DFT results

CHC on the Al-precovered (15.8 atoms nm⁻²), Al/Rh-terminated RhAl(110) surface, in-plane cell area 1.01 nm² / rev-vdW-DF2 (remark: the surface itself rearranges; an adsorbed state may be short-lived) / adsorption-induced work function change -0.03 eV / largest harmonic frequency of the adsorbed species 2940 cm⁻¹